Calculated properties

We ran r²SCAN on an O atom (bonded to 2 In and 2 Zn; 3.65 Å from the defect) at interstitial H (charge +1; as a hydroxyl; nearest metals Ga at 2.5 Å, In at 2.7 Å, Zn at 3.0 Å, In at 3.2 Å and Ga at 3.6 Å) in amorphous InGaZnO4 (cooled at 270 K/ps) (remark: such values missed their lab check; a learned potential made the glass; the sign means little, as η is near 1) and found that its electric quadrupole coupling constant C_Q of the O-17 nucleus is 1.84 MHz and its EFG asymmetry parameter η is 0.98.